Calculated properties

monoclinic Fe7O7(OH)5 (space group Cm) / r²SCAN+U+rVV10 / atomic volume: 10.2 Å³/atom